- cubic PtAgCuAl (#216), with the lattice vectors of NiAgCuAl: MS2 mean density of states in a window of roughly ±0.2 eV centred on E_F 0.286 states/eV per atom, avg. Fermi velocity v_F 11.40 10⁵ m/s